Within r2SCAN+rVV10 with HSE06 band edges, orthorhombic titanium digermanide (111) on a stannite silver zinc tin sulfide (110) substrate (remark: this method failed a lab check: a barrier's change between two metals on one substrate) is found to have an electron barrier of -0.02 eV and a hole barrier of 1.34 eV.